Calculated properties

intermetallic Ba$_3$CaMg$_4$ (P4/mmm, tetragonal) | DFT (r2SCAN) (remark: metallic, and in good metals electrons carry most of the heat) | B/G: 1.53 | speed of sound (longitudinal): 3.43 km s⁻¹ | transverse sound velocity: 2.03 km s⁻¹ | average sound velocity: 2.25 km s⁻¹ | Debye temperature (Θ$_D$): 197 K | lower limit of lattice thermal conductivity: 0.36 W m-1 K-1
CsZnBP$_2$O$_8$ (P$\bar{1}$, triclinic) | DFT (r2SCAN) | average QTAIM atomic volume of Cs: 37.9 Å³ | average QTAIM atomic volume of Zn: 10.7 Å³ | average QTAIM atomic volume of B: 1.1 Å³ | average QTAIM atomic volume of P: 2.8 Å³ | average QTAIM atomic volume of O: 16.3 Å³
BaNbV$_2$O$_8$ (barium niobium vanadium oxide) (C2/m, monoclinic) | r2SCAN+U | formation energy from the elements: -2.8 eV/atom
KTl2Cu2F7 (I4/mmm) | r2SCAN+U | electron occupation of the 3d subshell per copper atom: 9.1 | centroid of the occupied Cu 3d PDOS (E$_{VBM}$ = 0): -3.58 eV | electron occupation of the 2p subshell per fluorine atom: 5.7 | centroid of the occupied F 2p PDOS (E$_{VBM}$ = 0): -3.41 eV
intermetallic CrPd$_{14}$Bi (P4/mmm, tetragonal) | DFT (r2SCAN) | ħω_p: 3.44 eV | Fermi velocity v$_F$ (rms): 2.34 ×10⁵ m/s | resistivity–mean free path product (ρλ): 11.1 ×10⁻¹⁶ Ω m² | smallest intraband plasma frequency: 3.21 eV | ω$_p$,max: 3.55 eV | ρλ product along the best axis: 10.6 ×10⁻¹⁶ Ω m²
C6H9Cl3O3 (P21) | r2SCAN+rVV10 shifted to the HSE06 gap | lowest photon energy with direct absorption coefficient α$_{dir}$ ≥ 1 μm⁻¹: 6.28 eV | calculated absorption onset relative to the band gap: 0.05 eV | lowest photon energy with direct absorption coefficient α$_{dir}$ ≥ 10 μm⁻¹: 7.04 eV | direct optical absorption coefficient α at λ = 589 nm: 0.00 per μm | maximum theoretical PV efficiency for a 0.5-micrometer-thick absorber (direct absorption only): 0.0 %
BiHgOS (C2, monoclinic) | DFT (r2SCAN) | electron effective mass along an axis tilted 9 degrees from [10$\bar{1}$]: 0.17 m_e | effective electron mass in the b direction: 0.68 m_e | electron effective mass along an axis tilted 31 degrees from [101]: 2.3 m_e
intermetallic Y$_5$In$_2$Ga$_2$ (Cmce, orthorhombic) | DFT (r2SCAN) | average QTAIM atomic volume of Y: 18.6 Å³ | average QTAIM atomic volume of In: 41.0 Å³ | average QTAIM atomic volume of Ga: 33.1 Å³
intermetallic Ni$_2$AuAl (P4/mmm, tetragonal) | DFT (r2SCAN) | electronic density of states N(E$_F$) with SO coupling: 0.28 per eV per atom
LiCuBr2 (I-42d) | r2SCAN shifted to the HSE06 gap | RI (long-wavelength limit): 1.84 | high-frequency dielectric constant ε$_∞$: 3.38 | real refractive index (589 nm): 1.88 | Δn(λ → ∞): 0.011 | 589 nm birefringence: 0.014 | constringence: 28
Y2PdPt3Si4 (P-4m2) | DFT (r2SCAN) (remark: metallic, and in good metals electrons carry most of the heat) | B/G: 3.01 | speed of sound (longitudinal): 4.97 km s⁻¹ | transverse sound velocity: 2.38 km s⁻¹ | average sound velocity: 2.68 km s⁻¹ | Debye temperature (Θ$_D$): 310 K | lower limit of lattice thermal conductivity: 0.81 W m-1 K-1
SrAuZn2Al (I4mm) | DFT (r2SCAN) | ħω_p: 5.34 eV | Fermi velocity v$_F$ (rms): 7.03 ×10⁵ m/s | resistivity–mean free path product (ρλ): 13.4 ×10⁻¹⁶ Ω m² | smallest intraband plasma frequency: 5.34 eV | ω$_p$,max: 5.35 eV | ρλ product along the best axis: 12.5 ×10⁻¹⁶ Ω m²
La$_4$PtN$_2$Te$_2$ (C2/m, monoclinic) | r2SCAN+rVV10 | electron occupation of the 2p subshell per nitrogen atom: 3.8 | centroid of the occupied N 2p PDOS (E$_{VBM}$ = 0): -1.21 eV | electron occupation of the 5s subshell per tellurium atom: 1.7 | centroid of the occupied Te 5s PDOS (E$_{VBM}$ = 0): -9.94 eV | electron occupation of the 5p subshell per tellurium atom: 4.6 | centroid of the occupied Te 5p PDOS (E$_{VBM}$ = 0): -1.52 eV
LiMnPu$_2$O$_8$ (lithium manganese plutonium oxide) (Cmmm, orthorhombic) | r2SCAN+U | average QTAIM atomic volume of Li: 3.2 Å³ | average QTAIM atomic volume of Mn: 8.1 Å³ | average QTAIM atomic volume of Pu: 14.1 Å³ | average QTAIM atomic volume of O: 13.1 Å³
intermetallic Nb$_6$PdGa (Pm$\bar{3}$, cubic) | DFT (r2SCAN) | volume per atom: 17 Å^3/atom
BaNbRuAs2 (I-4m2) | DFT (r2SCAN) | electron occupation of the 4s subshell per arsenic atom: 1.6 | E$_F$-referenced center of mass of the occupied As 4s partial DOS: -11.57 eV | electron occupation of the 4p subshell per arsenic atom: 3.9 | E$_F$-referenced center of mass of the occupied As 4p partial DOS: -3.72 eV
Tl2Cu3PdF12 (C2) | r2SCAN shifted to the HSE06 gap | lowest photon energy with direct absorption coefficient α$_{dir}$ ≥ 1 μm⁻¹: 3.20 eV | calculated absorption onset relative to the band gap: 0.07 eV | lowest photon energy with direct absorption coefficient α$_{dir}$ ≥ 10 μm⁻¹: 3.26 eV | direct optical absorption coefficient α at λ = 589 nm: 0.00 per μm | maximum theoretical PV efficiency for a 0.5-micrometer-thick absorber (direct absorption only): 2.8 %
BaCaMoF$_7$ (barium calcium molybdenum fluoride) (P2$_1$/c, monoclinic) | hybrid DFT (HSE06) | calculated minimum direct energy gap: 4.93 eV
BaSrAuI (barium strontium gold iodide) (R3m, rhombohedral) | r2SCAN+rVV10 | volume per atom: 39 Å^3/atom
Ca$_6$Sn$_2$NF (Fm$\bar{3}$m, cubic) | GW (G₀W₀@r2SCAN) | calculated minimum direct energy gap: 0.88 eV | quasiparticle residue at the top of the valence band: 0.72 | Z$_{CBM}$: 0.71 | calculated band gap in the presence of spin-orbit coupling: 0.77 eV | calculated minimum vertical band gap in the presence of SOC: 0.77 eV
Li5In4 (P-3m1) | DFT (r2SCAN) | density of states at the Fermi level: 0.15 per eV per atom
Ca$_3$CeNp$_2$N$_6$ (calcium cerium neptunium nitride) (C2/m, monoclinic) | DFT (r2SCAN) | average electron effective mass: 15.00 m_e
LiInThTe$_3$ (lithium indium thorium telluride) (Cmcm, orthorhombic) | r2SCAN+rVV10 | energy above the convex hull: 57 meV atom⁻¹ | E$_{coh}$ per atom: 4.05 eV/atom | mass per unit volume: 6.23 g/cm^3 | energy of formation including the spin-orbit interaction: -1.018 eV/atom
intermetallic SrCa$_2$Ag$_2$Sn$_2$ (R$\bar{3}$m, rhombohedral) | hybrid DFT (HSE06) | calculated energy band gap: 0.0 eV